Ti4TaN5 (P63/mmc), (10-10) surface
functional: DFT-r2SCAN
surface energy: 2.63 J/m2

InFe2CuSe4 (#121), (112)-oriented surface
functional: DFT-r2SCAN
surface energy: 0.38 J/m2

BeGeB2N4 (#121), (101)-oriented surface
functional: DFT-r2SCAN
surface energy: 2.57 J/m2

Zn2Pt3Ba (#65), (130)-oriented surface
functional: r²SCAN+rVV10
surface energy: 1.36 J/m2

BC2P (#122), (112)-oriented surface
functional: DFT-r2SCAN
surface energy: 2.84 J/m2

MgAl3Si5 (P-43m), (111) surface
functional: DFT-r2SCAN
surface energy: 0.87 J/m2

Tm4As3S3 (P4mm), (111) surface
functional: DFT-r2SCAN
surface energy: 0.75 J/m2

BiCs4Sb3 (#4), (001)-oriented surface
functional: DFT-r2SCAN
surface energy: 0.14 J/m2